Computed values

| formula | space group | case | theory | remark | result |
|---|---|---|---|---|---|
| clean rutile TiO₂(110) | - | surface O atom (bonded to 2 Ti, and to Mo of the adsorbate; level with the adsorbate-free surface's top heavy atom; one of 2 alike) beside the adsorbed product of the step MoO2Cl2 → MoO2Cl* + Cl*, surface coverage 0.87 nm⁻² | HSE06 ΔSCF on r2SCAN+rVV10 geometries | its lab check passed, but had no case like this; the product may have lower forms | core-level O 1s binding energy (from the vacuum level of the adsorbate-free surface, calibrated to one measured line) 536.09 eV; core-level O 1s binding-energy shift (relative to the substrate's own line) -0.05 eV |
| a-In–Ga–Zn–O with cation ratio In:Ga:Zn = 5:1:6 | - | In atom (neighbours O at 2.06, 2.09, 2.15, 2.17 and 2.19 Å; nearest metal Zn at 2.98 Å; 2.52 Å from the defect) at interstitial H (charge +1; as a hydroxyl; nearest metals In at 2.5 Å, In at 2.7 Å, In at 2.7 Å, Zn at 2.8 Å and Zn at 3.0 Å) | r2SCAN ΔSCF | not checked against measurements; a learned potential made the glass; without the cell's charged background, about 0.2 eV higher per unit of positive charge | core-level In 3d binding-energy shift (relative to its element's mean in the defect-free film) 0.17 eV |
| amorphous InGaZnO4 | - | Ga atom (with a share of the trapped electrons; neighbours O at 1.89, 1.90 and 1.99 Å; nearest metal Zn at 2.58 Å; 1.32 Å from the defect) at an O vacancy (charge 0; the missing O was bonded to 2 Ga and 1 Zn; nearest metals Ga at 1.3 Å, Zn at 1.9 Å, Ga at 2.5 Å, Ga at 3.1 Å and Zn at 3.4 Å) | HSE06 ΔSCF on r2SCAN geometries | not checked against measurements; a learned potential made the glass | core-level Ga 2p binding-energy shift (relative to its element's mean in the defect-free film) -0.97 eV |
| hydroxyl-covered (0001) face of alpha-Al₂O₃ bearing 15.3 bridged OH groups per square nanometre | - | C atom (in C4H13N2Si; bonded to 3 H and N; one of 4 alike) of the adsorbed product of the step O-H* + SiH(NMe2)3 → O-SiH(NMe2)2* + HNMe2, surface coverage 0.73 nm⁻² | r2SCAN ΔSCF on r2SCAN+rVV10 geometries | its lab check passed, but had no case like this; the product may have lower forms | core-level C 1s binding energy (from the vacuum level of the adsorbate-free surface, calibrated to one measured line) 290.30 eV |
| gas-phase dissociative ionization e⁻ + Cu(nacnac)(PH3) → Cu(PH3)⁺ + nacnac + 2 e⁻ | - | nacnac: N,N'-dimethyl-2,4-pentanediiminato | r2SCAN-D4//ωB97X-D3(BJ) | not checked against measurements | thermochemical threshold energy at 0 K 10.38 eV |
| reaction of aqueous ZrF₄(H₂O)₄ with F⁻ to form ZrF₅(H₂O)⁻ and 3 H₂O | - | - | PBE0-D3(BJ)/SMD//B3LYP-D4 with 12 explicit outer waters | the same calculation in ωB97M-V/SMD missed its lab check; the method's mean absolute error on like measurements is 2.2 log units | log10 of the binding constant at 25 °C 6.7 |
| InAl₇N₈ | #8 | indium-site lead, ordered alloy, chemical potentials vs. elemental references: 0 eV (Pb), 0 eV (In) | r2SCAN with HSE06 band edges | not checked against measurements | formation energy with Fermi level at valence band top (charge +1) 0.12 eV; formation energy with Fermi level at valence band top (charge 0) 3.58 eV; formation energy with Fermi level at valence band top (charge -1) 7.34 eV; formation energy with Fermi level in mid gap 2.38 eV |
| a-Si₂N₂O (NH₂: 1.7 nm⁻², OH: 3.4 nm⁻², NH: 3.4 nm⁻²) | - | MoF6 adsorbed, 1.18 nm² supercell | ωB97M-V//r2SCAN+rVV10 | not checked against measurements; includes a surface proton's move; one patch of a glass that a learned potential made; the slab has a lower form | molecular adsorption energy (negative if bound) -1.15 eV |
| scandium at the coincidence-lattice interface of aluminum (111) with the titanium-terminated (111) face of TiN | - | 1 solute per 0.90 nm², 13:12 surface unit cell match, twist angle 16.1°, TiN strain -1.7% and -1.7% | r²SCAN | this method missed its lab check; an idealized interface, with no sites tried inside the TiN; the fracture surfaces are metastable; the conductor would break within itself first | Rice-Wang change in the work of separation per solute atom (negative if embrittling) (solute on the TiN fracture surface) 1.29 eV; change in the work of separation per area (solute on the TiN fracture surface) 0.23 J/m² |
| hydroxylated m-ZrO₂(-111) with 4.5 bridging OH/nm² | - | reaction O-H* + Hf(NMe2)4 → O-Hf(NMe2)3* + HNMe2 (Hf(NMe2)4 = tetrakis(dimethylamido)hafnium) at a full inhibitor layer of butanal (bound by butanal + H* → C4H9O*; 3.0 per nm²), less one molecule per cell,, lateral cell area 1.33 nm², under 10 Pa of gas | transition-state theory on optB88-vdW//r2SCAN+rVV10 | not checked against measurements; an unconfirmed saddle; with estimated vibrations | Arrhenius activation energy of the reaction from the adsorbed state (250 °C) 0.50 eV; log10 of the rate constant of the reaction from the adsorbed state in s⁻¹ (250 °C) 8.3; log10 of the reverse rate constant in s⁻¹ (250 °C) 9.4; log10 of the reaction probability per collision (250 °C) 0.0 |
| a-In–Ga–Zn–O with cation ratio In:Ga:Zn = 3:2:1 | - | O atom (bonded to 4 In; 3.01 Å from the defect) at an O vacancy (charge 0; the missing O was bonded to 2 In and 1 Zn; nearest metals In at 1.6 Å, In at 2.3 Å, Ga at 2.8 Å, Zn at 2.9 Å and Ga at 3.4 Å) | HSE06 on r2SCAN geometries | such values missed their lab check; a learned potential made the glass | quadrupole coupling C_Q of ¹⁷O 4.13 MHz |
| gas-phase dissociative electron attachment e⁻ + Te(vinyl) → Te⁻ + C2H3 | - | - | B2GP-PLYP-D3(BJ)//ωB97X-D3(BJ) | not checked against measurements | thermochemical threshold energy at 0 K 0.80 eV |
| gas-phase ion-pair dissociation e⁻ + VS₂ → VS⁺ + S⁻ + e⁻ | - | - | CCSD(T)//ωB97X-D3(BJ) | not checked against measurements; some of this molecule's thresholds have a large triples correction; spin-contaminated | thermochemical threshold energy at 0 K 9.86 eV |
| a free-standing (100) film of 8 cation layers cut from tetragonal (P42/nmc) HfO2 | - | indexed on a 3.6 × 3.6 × 5.2 Å cell, at -3% biaxial strain, bare | r2SCAN on r2SCAN+rVV10 geometries | not checked against measurements; the film left that phase as it relaxed, and what it became depends on the search | excess energy per surface area (mean of both faces, relative to the equally strained crystal) 1.150 J/m²; energy relative to the bulk monoclinic (P21/c) phase without strain 538.0 meV per cation; magnitude of the difference between its faces' vacuum levels 0.00 eV |
| α-SnO | P4/nmm | Re on Sn's site | DD-RSH-CAM | this method missed its lab check | highest stable charge 1 e; lowest stable charge 0.00 e |
| adatom of tantalum on the D022-ordered Al₃Ta(101) surface terminated by aluminum | - | most stable bulk-truncated termination | RPBE | the same calculation in r2SCAN missed its lab check on pure metals' adatoms; its lowest form is Ta on Al's site plus Al adatom; a lower path may exist; this ideal face wouldn't be stable in equilibrium | migration barrier (along [010]) 1.35 eV; activation energy of diffusion, formation plus migration (along [010], stoichiometric crystal at 300 °C) 1.50 eV; saddle-point energy relative to the unreconstructed defect (along [010]) 0.53 eV; migration barrier (across [010]) 2.18 eV; activation energy of diffusion, formation plus migration (across [010], stoichiometric crystal at 300 °C) 2.34 eV; saddle-point energy relative to the unreconstructed defect (across [010]) 1.36 eV |
| gas-phase dissociation AlH(SMe) → AlH + SMe | - | - | r2SCAN-D4//ωB97X-D3(BJ) | not checked against measurements | bond dissociation energy at 0 K 2.66 eV |
| second transition state in the aqueous oxidation of the Si-Ge bond of Si(GeH3)2F-GeH3 (a cluster model of SiGe) by HO2⁻ | - | 3 further explicit waters, etchant at 1 mol/L, multistep oxidation; at this point: Ge-O forms, Si-Ge breaks, O-O breaks and H transfer | B3LYP-D4/C-PCM | - | Si-Ge distance (bond to the leaving group) 2.547 Å; magnitude of the imaginary frequency 418 cm-1 |
| single H₂ molecule in an interstitial position in amorphous 1:3 In-Zn oxide | - | mean over sites beside voids | DD-PBE0 + transition-state theory with r2SCAN prefactors | a learned potential made the glass; not checked against measurements | log10 of the lowest-barrier hop's rate per second (charge 0, from H2 to one H on metal and a hydroxyl, at 100 °C) 8.0; log10 of the lowest-barrier hop's rate per second (charge 0, from H2 to one H on metal and a hydroxyl, at 250 °C) 9.2; log10 of the lowest-barrier hop's rate per second (charge 0, from H2 to one H on metal and a hydroxyl, at 400 °C) 9.9 |
| Si-H cleavage reaction between the F⁻ anion and silicon in aqueous media (cluster model: Si(SiH₃)(OH)₂-H) | - | 1 M etchant, 3 more waters treated explicitly, associative channel | ωB97M-V/SMD//B3LYP-D4 | this method missed its lab check | gas-phase electronic part of the Gibbs energy barrier at 25 °C -72.8 kJ/mol; continuum solvation part of the Gibbs energy barrier at 25 °C 80.8 kJ/mol; zero-point part of the Gibbs energy barrier at 25 °C 0.7 kJ/mol; thermal enthalpy part of the Gibbs energy barrier at 25 °C -5.2 kJ/mol; entropic (-TΔS) part of the Gibbs energy barrier at 25 °C 64.8 kJ/mol |
| SnClI + I⁺ dissociation channel of isolated SnClI₂⁺ | - | - | ωB97M-V//ωB97X-D3(BJ) | not checked against measurements | dissociation energy at 0 K 3.17 eV |
| rock-salt MgO | - | interstitial carbon, uncharged, 2 unpaired e⁻ | GGA-PBEsol | - | distance from C to O (the nearest O) 1.30 Å; stretching force constant between C and O (the nearest O) 52.3 eV/Å²; distance from C to Mg (the 3 nearest Mg) 2.05 Å; stretching force constant between C and Mg (the 3 nearest Mg) 8.3 eV/Å² |
| GaI⁻ + F dissociation channel of electron attachment to an isolated GaFI molecule | - | - | CCSD(T)//ωB97X-D3(BJ) | not checked against measurements | thermochemical threshold energy at 0 K 2.77 eV |
| (-4 7 -1)/(1 -6 13) asymmetric GB (θ = 67°) of MoSi₂ (C11b) | - | - | GGA-PBEsol | not checked against measurements | grain boundary energy 2.18 J/m² |
| gaseous PbH4⁺ | - | doublet, in loosely held pieces, cation of: lead tetrahydride | ωB97X-D3(BJ) | - | Hirshfeld charge on the Pb atom 0.82 e; least positive Hirshfeld charge on one H atom 0.02 e; most positive Hirshfeld charge on one H atom 0.07 e; Hirshfeld spin population on the Pb atom 0.64; lowest Hirshfeld spin population on one H atom 0.00; highest Hirshfeld spin population on one H atom 0.18 |
| clean Ge(001)-(2×1) | - | reaction GeCl2(g) → GeCl2* (addition to dangling bonds; the Ge atom bridges the two sites) at the two atoms of one dimer (bare Ge and bare Ge), 2.56 nm² surface cell | rev-vdW-DF2//r2SCAN+rVV10 | not checked against measurements | reaction energy (from the separated reactants to the product) -0.95 eV |
| gas-phase dissociation ReO(OMe) → ReO + OCH3 | - | - | CCSD(T)//ωB97X-D3(BJ) | not checked against measurements; some of this molecule's thresholds have a large triples correction; a ground state's spin is unsure; lacks the spin-orbit correction | bond dissociation energy at 0 K 4.63 eV |
| pseudomorphic Pd on Nb(110) | - | 1 monolayer | r2SCAN+rVV10 | - | work function 4.26 eV; shortest distance from the first layer to substrate Nb 2.67 Å; Bader charge per atom of the first layer -0.48 e; magnitude of the top layer's Hirshfeld spin moment per atom 0.00 μB; top layer's d-band centre relative to the Fermi level -2.38 eV |
| gas-phase dissociative ionization e⁻ + WF5(NEtMe) → WF5 + NEtMe⁺ (rearranged) + 2 e⁻ | - | - | PBE0-D3(BJ)//ωB97X-D3(BJ) | not checked against measurements | thermochemical threshold energy at 0 K 8.31 eV |
| (023) twin boundary of C54-type TiSi₂ | - | in the a<b<c setting | RPBE | not checked against measurements | grain boundary energy 1.457 J/m² |
| [Fe(H₂O)₆]²⁺ + NH₃ ⇌ [Fe(NH₃)(H₂O)₅]²⁺ + H₂O in water | - | - | ωB97M-V/SMD//B3LYP-D4 with 12 explicit outer waters | this method missed its lab check; the method's mean absolute error on like measurements is 1.8 log units | log10 of the binding constant at 25 °C 3.7; standard Gibbs energy of reaction at 25 °C -20.9 kJ/mol |
| originally bare AlN(10-10) in which 2.2 N per nm² were replaced by 3 Cl apiece | - | reaction N(surface) + 3 HCl(g) → 3 Cl(surface) + NH3(g), 0.93 nm² surface cell | r2SCAN+rVV10 | not checked against measurements | mean reaction energy (from zero up to this coverage) -5.14 eV; mean reaction energy (from 1.1 per nm² up to this coverage) -4.82 eV |